Within HSE, RbCdPdF6 (space group Imma) is found to have a theoretical smallest valence-to-conduction band separation at the same k-point of 3.10 eV.